DFT results

- Sr7Ru3O13 (space group Pbam): r2SCAN+DMFT at 600 K with no U on the anions, paramagnetic DMFT energy of the lowest plasmon for the most conductive or the average polarisation 1.46 eV
- Ni₁₁GaGe₄Si₂O₂₄ (space group P3̄m1), double counting: following, bands: r2scan, kelvin: 600, wavelength: 5000: r2SCAN+DMFT at 600 K with no U on the anions, paramagnetic DMFT energy of the lowest plasmon for the most conductive or the average polarisation 1.13 eV